When Te in I4/mmm is calculated with r2SCAN+rVV10, the net magnetic moment μ is 0.00 μB per atom.
When Ca₃MgSi₂ in P2₁/m is calculated with r2SCAN+rVV10, the net magnetic moment μ is 0.00 μB per atom.
We ran r2SCAN meta-GGA on Cs₂CaHfO₄ in P2₁/m and found that its net magnetic moment μ is 0.00 μB per atom.
When ThRhPd₂ in Cmcm is calculated with r2SCAN meta-GGA, the net magnetic moment μ is 0.00 μB per atom.
We ran r2SCAN meta-GGA on YHf₂H₆ in I4/mmm and found that its net magnetic moment μ is 0.00 μB per atom.
When TlIrCl6 in R-3 is calculated with rev-vdW-DF2, the net magnetic moment μ is 0.00 μB per atom.
We ran GGA-PBE on Li2Rh in P-3m1 and found that its net magnetic moment μ is 0.00 μB per atom.
We ran r2SCAN meta-GGA on RaC4O4 in I41/a and found that its net magnetic moment μ is 0.00 μB per atom.